Simulation summary

Calculations on ScMn₂O₆ (P-31m, no. 162) with r2SCAN+U yield a free-carrier plasma energy without interband screening of 1.13 eV, a lowest principal unscreened plasma frequency of 1.07 eV, an energy of the lowest-lying plasmon of 1.09 eV, a spectral width of the transmission window above the plasmon of 0.00 eV, a solar absorptance of an opaque sample of 78 % and a fraction of daylight transmitted by a 10-nm-thick film of 84 %. Calculations on Zn₃RuLa (P2₁/m, no. 11) with r2SCAN yield a free-carrier plasma energy without interband screening of 3.74 eV, a lowest principal unscreened plasma frequency of 2.43 eV, an energy of the lowest-lying plasmon of 14.04 eV, a solar absorptance of an opaque sample of 43 %, a fraction of daylight transmitted by a 10-nm-thick film of 21 % and a spectral width of the indefinite-permittivity range of 0.00 eV. Calculations on InAuMgSc (F-43m, no. 216) with r2SCAN yield a free-carrier plasma energy without interband screening of 5.55 eV, an energy of the lowest-lying plasmon of 12.22 eV, a quasi-static Q_LSPR (−ε_1/ε_2) at 633 nm of 0.01, a solar absorptance of an opaque sample of 40 %, a fraction of daylight transmitted by a 10-nm-thick film of 31 % and an interband ε_2 averaged over 800–2500 nm of 27. With r2SCAN, we obtain for Ni₅Sc₂B₄ (C2, no. 5) a free-carrier plasma energy without interband screening of 3.14 eV, a lowest principal unscreened plasma frequency of 1.93 eV, an energy of the lowest-lying plasmon of 19.06 eV, a quasi-static Q_LSPR (−ε_1/ε_2) at 633 nm of 0.10, a solar absorptance of an opaque sample of 42 % and a fraction of daylight transmitted by a 10-nm-thick film of 27 %. With r2SCAN, we obtain for InZnAg (P4/nmm, no. 129) a free-carrier plasma energy without interband screening of 7.28 eV, a lowest principal unscreened plasma frequency of 5.20 eV, an energy of the lowest-lying plasmon of 10.07 eV, a quasi-static Q_LSPR (−ε_1/ε_2) at 633 nm of 1.1, a solar absorptance of an opaque sample of 20 % and a fraction of daylight transmitted by a 10-nm-thick film of 13 %. Calculations on Sn₂IrRhSr (P4/nmm, no. 129) with r2SCAN yield a free-carrier plasma energy without interband screening of 3.43 eV, a lowest principal unscreened plasma frequency of 2.18 eV, an energy of the lowest-lying plasmon of 12.34 eV, a quasi-static Q_LSPR (−ε_1/ε_2) at 633 nm of 0.46, a solar absorptance of an opaque sample of 39 % and a fraction of daylight transmitted by a 10-nm-thick film of 34 %. Calculations on IrNi (R-3m, no. 166) with r2SCAN yield a free-carrier plasma energy without interband screening of 6.36 eV, a lowest principal unscreened plasma frequency of 5.41 eV, a quasi-static Q_LSPR (−ε_1/ε_2) at 633 nm of 0.77, a solar absorptance of an opaque sample of 22 %, a fraction of daylight transmitted by a 10-nm-thick film of 13 % and a spectral width of the indefinite-permittivity range of 0.00 eV. Calculations on Ga₃PtRu₂ (Cmmm, no. 65) with r2SCAN yield a free-carrier plasma energy without interband screening of 5.01 eV, a lowest principal unscreened plasma frequency of 4.37 eV, an energy of the lowest-lying plasmon of 20.25 eV, a solar absorptance of an opaque sample of 47 %, a fraction of daylight transmitted by a 10-nm-thick film of 26 % and a spectral width of the indefinite-permittivity range of 0.00 eV. Calculations on Ga₈Ag₃Tb₃ (Immm, no. 71) with r2SCAN yield a free-carrier plasma energy without interband screening of 3.01 eV, a lowest principal unscreened plasma frequency of 2.36 eV, an energy of the lowest-lying plasmon of 13.73 eV, a solar absorptance of an opaque sample of 40 %, a fraction of daylight transmitted by a 10-nm-thick film of 15 % and a spectral width of the indefinite-permittivity range of 0.00 eV. With r2SCAN, we obtain for Hf6IrTe2 (P-62m) a free-carrier plasma energy without interband screening of 3.51 eV, a lowest principal unscreened plasma frequency of 1.77 eV, an energy of the lowest-lying plasmon of 19.11 eV, a quasi-static Q_LSPR (−ε_1/ε_2) at 633 nm of 0.05, a solar absorptance of an opaque sample of 43 % and a fraction of daylight transmitted by a 10-nm-thick film of 21 %. Calculations on AuPd₂Se₃ (P-3m1, no. 164) with r2SCAN yield a free-carrier plasma energy without interband screening of 2.97 eV, a lowest principal unscreened plasma frequency of 2.19 eV, an energy of the lowest-lying plasmon of 18.22 eV, a quasi-static Q_LSPR (−ε_1/ε_2) at 633 nm of 0.07, a solar absorptance of an opaque sample of 40 % and a fraction of daylight transmitted by a 10-nm-thick film of 17 %. With r2SCAN, we obtain for AlMgScY (F-43m, no. 216) a free-carrier plasma energy without interband screening of 3.12 eV, an energy of the lowest-lying plasmon of 4.69 eV, an onset of interband transitions of 0.48 eV, a spectral width of the transmission window above the plasmon of 0.00 eV, a quasi-static Q_LSPR (−ε_1/ε_2) at 633 nm of 0.10 and a solar absorptance of an opaque sample of 45 %. With r2SCAN, we obtain for Mo₅Ta₆Si (Immm, no. 71) a free-carrier plasma energy without interband screening of 4.07 eV, a lowest principal unscreened plasma frequency of 3.73 eV, an energy of the lowest-lying plasmon of 15.87 eV, a solar absorptance of an opaque sample of 39 %, a fraction of daylight transmitted by a 10-nm-thick film of 16 % and a spectral width of the indefinite-permittivity range of 0.00 eV. With r2SCAN, we obtain for Mg3Rh4Ga (R-3m) a free-carrier plasma energy without interband screening of 6.13 eV, an energy of the lowest-lying plasmon of 16.77 eV, a quasi-static Q_LSPR (−ε_1/ε_2) at 633 nm of 0.27, a solar absorptance of an opaque sample of 35 %, a fraction of daylight transmitted by a 10-nm-thick film of 33 % and a spectral width of the indefinite-permittivity range of 0.00 eV. Calculations on Ni₇Hf₃Si₄ (C2/m, no. 12) with r2SCAN yield a free-carrier plasma energy without interband screening of 2.40 eV, a lowest principal unscreened plasma frequency of 2.17 eV, an energy of the lowest-lying plasmon of 19.16 eV, a solar absorptance of an opaque sample of 45 %, a fraction of daylight transmitted by a 10-nm-thick film of 24 % and a spectral width of the indefinite-permittivity range of 0.00 eV. Calculations on La2Zn2Sn3 (Cmcm) with r2SCAN yield a free-carrier plasma energy without interband screening of 2.35 eV, a lowest principal unscreened plasma frequency of 2.12 eV, an energy of the lowest-lying plasmon of 13.08 eV, a solar absorptance of an opaque sample of 42 %, a fraction of daylight transmitted by a 10-nm-thick film of 19 % and a spectral width of the indefinite-permittivity range of 0.00 eV. With r2SCAN, we obtain for Sc2Ru2In (Immm) a free-carrier plasma energy without interband screening of 3.91 eV, a lowest principal unscreened plasma frequency of 3.50 eV, an energy of the lowest-lying plasmon of 14.11 eV, a quasi-static Q_LSPR (−ε_1/ε_2) at 633 nm of 0.06, a solar absorptance of an opaque sample of 42 % and a fraction of daylight transmitted by a 10-nm-thick film of 21 %. Calculations on Ga₂MgY (P4/mmm, no. 123) with r2SCAN yield a free-carrier plasma energy without interband screening of 5.51 eV, a lowest principal unscreened plasma frequency of 5.44 eV, an energy of the lowest-lying plasmon of 13.83 eV, a quasi-static Q_LSPR (−ε_1/ε_2) at 633 nm of 0.28, a solar absorptance of an opaque sample of 35 % and a fraction of daylight transmitted by a 10-nm-thick film of 14 %. With r2SCAN, we obtain for CdRh₄Gd (F-43m, no. 216) a free-carrier plasma energy without interband screening of 4.27 eV, an energy of the lowest-lying plasmon of 10.04 eV, a quasi-static Q_LSPR (−ε_1/ε_2) at 633 nm of 0.45, a solar absorptance of an opaque sample of 32 %, a fraction of daylight transmitted by a 10-nm-thick film of 21 % and an interband ε_2 averaged over 800–2500 nm of 63. Calculations on GaCuPt (P3m1, no. 156) with r2SCAN yield a free-carrier plasma energy without interband screening of 7.12 eV, a lowest principal unscreened plasma frequency of 5.24 eV, an energy of the lowest-lying plasmon of 14.63 eV, a quasi-static Q_LSPR (−ε_1/ε_2) at 633 nm of 0.22, a solar absorptance of an opaque sample of 36 % and a fraction of daylight transmitted by a 10-nm-thick film of 34 %. Calculations on SnZn₄Ba₂Si₃ (P-4m2, no. 115) with r2SCAN yield a free-carrier plasma energy without interband screening of 4.38 eV, a lowest principal unscreened plasma frequency of 1.14 eV, an energy of the lowest-lying plasmon of 12.45 eV, a solar absorptance of an opaque sample of 44 %, a fraction of daylight transmitted by a 10-nm-thick film of 20 % and a spectral width of the indefinite-permittivity range of 0.33 eV. Calculations on Li2Ba2Cd (Immm) with r2SCAN yield a free-carrier plasma energy without interband screening of 2.47 eV, a lowest principal unscreened plasma frequency of 2.19 eV, an energy of the lowest-lying plasmon of 7.26 eV, a quasi-static Q_LSPR (−ε_1/ε_2) at 633 nm of 0.66, a solar absorptance of an opaque sample of 41 % and a fraction of daylight transmitted by a 10-nm-thick film of 44 %. With r2SCAN, we obtain for Rh₂GeBi (Pmc2₁, no. 26) a free-carrier plasma energy without interband screening of 3.37 eV, a lowest principal unscreened plasma frequency of 2.45 eV, an energy of the lowest-lying plasmon of 18.46 eV, a solar absorptance of an opaque sample of 46 %, a fraction of daylight transmitted by a 10-nm-thick film of 21 % and a spectral width of the indefinite-permittivity range of 0.00 eV. With r2SCAN, we obtain for ZnIrMgSc (F-43m, no. 216) a free-carrier plasma energy without interband screening of 5.79 eV, an energy of the lowest-lying plasmon of 13.82 eV, a quasi-static Q_LSPR (−ε_1/ε_2) at 633 nm of 0.35, a solar absorptance of an opaque sample of 40 %, a fraction of daylight transmitted by a 10-nm-thick film of 43 % and an interband ε_2 averaged over 800–2500 nm of 26.